crystal  symmetry  case  method  remark  result
Hf2TaNbC4  R-3m  neutral Hf vacancy, 32-atom cell, from the pure elements  hybrid DFT (HSE06)  doubtful: it includes the strain energy of another functional's geometry  formation energy 6.96 eV
Cu2Rh  No. 164  -  PBEsol+SOC  -  density of electronic states g(E) within roughly 0.4 eV on either side of the Fermi level 0.774 states/eV per atom
Rh2CaGeP  No. 107  -  DFT (PBEsol)  -  density of electronic states g(E) within roughly 0.4 eV on either side of the Fermi level 0.491 states/eV per atom
NbTa5C6  No. 164  neutral Ta-on-Nb antisite defect, calculated in a cell of 48 atoms  BEEF-vdW  -  density of electronic states g(E) within roughly 0.4 eV on either side of the Fermi level 0.305 states/eV per atom
CuPtCoTi  No. 47  Cd substitutional on Cu, 1 out of 8  DFT-LDA  -  density of electronic states g(E) within roughly 0.4 eV on either side of the Fermi level 0.565 states/eV per atom
TiSi3O8  No. 143  B substitutional on Si (site 2 of 3), 1 out of 9  hybrid DFT (HSE06)  -  computed largest eigenvalue gap in the neighborhood of the Fermi level 4.809 eV; computed gap between the highest occupied and lowest unoccupied levels 0.788 eV; total spin moment per cell 1 μB; largest on-site spin moment 0.272 μB
Ga6Cu4La  No. 187  Pb substitutional on Ga (12-fold site), 1 out of 18  DFT (PBEsol)  -  ΔE_sub 1.29 eV
HgPb2S3 (1 0 0)  No. 12  t_film = 6.0 Å  hybrid DFT (HSE06)  -  EA 4.13 eV
SnPt3S4Se4  P3m1  neutral Sn vacancy, 48-atom cell, from the pure elements  r2SCAN+D3(BJ)  -  formation energy 5.80 eV
AgK2Fr3Sb2  No. 166  -  PET-MAD-S 1.6 (machine-learned potential)  -  single-crystal elastic constant C11 32.87 GPa; single-crystal elastic constant C12 14.74 GPa; single-crystal elastic constant C13 8.65 GPa; single-crystal elastic constant C33 37.72 GPa; single-crystal elastic constant C44 0.55 GPa
HfSn2GeO8  Immm  neutral Ge-on-Sn antisite, 24-atom cell, from the pure elements  DFT-LDA  doubtful: it includes the strain energy of another functional's geometry  formation energy 0.59 eV
TlRbI2  No. 160  Hg substitutional on Tl, 1 out of 7  DFT (PBEsol)  -  total spin moment per cell 1 μB; largest on-site spin moment 0.392 μB
NiPt5GeSi2 (0 1 0)  No. 38  t_film = 5.8 Å  hybrid DFT (HSE06)  -  density of electronic states g(E) within roughly 0.2 eV on either side of the Fermi level 0.315 states/eV per atom
ZnCa (11-20)  No. 166  t_film = 6.5 Å  HSEsol  doubtful: it includes the strain energy of another functional's geometry  surface formation energy 0.77 J m⁻²
Ni3PtGe4  No. 6  -  hybrid DFT (HSE06)  -  enthalpy of formation -0.40 eV atom⁻¹
Cd3Mg3S5Se  No. 6  neutral Cd vacancy defect (next to 3 S and 1 Se), 24 atoms per supercell, pure elements as reference  DFT (r2SCAN)  -  formation energy 4.38 eV